First-principles data

Formula, Space group, System, Method, Remark, Work function Φ [eV]
ZrPd₂Si₂, "Cmc2₁, #36", "(010) facet, 11.2 Å film", r2SCAN+D3(BJ)-ATM+SOC, -, 4.34
MgZrPdAg, "F4̄3m, #216", "(110) facet, 18.6 Å film", DFT-HSE06, -, 3.77
BaNi₂Ga₂, "I4/mmm, #139", "(100) facet, 6.2 Å film", DFT-r2SCAN, -, 3.24
RuRh₃, "P6₃/mmc, #194", "(0001) facet, 8.6 Å film", GAM, -, 4.99
Ir₂CoGe₄, -, "(110) film, about 10 Å thick (on the ordered crystal's own axes)", SG4, -, 4.59
Pd₆Zn₂B, "Fm3̄m, #225", "(111) facet, 9.1 Å film", DFT-r2SCAN, -, 4.72
YNiAu, "P2₁/c, #14", "(001) facet, 3.4 Å film", DFT (LDA), -, 3.51
ZrTaW2C4, P21/m, "(010) surface, 4.7 Å film", DFT-HSE06, -, 4.11
Sr4SnP, P4/mmm, "(101) surface, 13.1 Å film", DFT-r2SCAN, -, 1.98
V₄NiGa, "Cmmm, #65", "(010) facet, 18.6 Å film", DFT-PBEsol, -, 5.27
AcPtI, -, "neutral point defect V_Ac in a sheet, 24-atom cell", GAM, doubtful, 4.68
Nb₅W₂, "I4/mmm, #139", "(100) facet, 6.4 Å film", DFT-HSE06, -, 3.71